| Crystal | Space group | Theory | Enthalpy of formation [eV/atom] |
|---|---|---|---|
| Zn2CdS3 | Cmc21 | r2SCANh | -0.96 |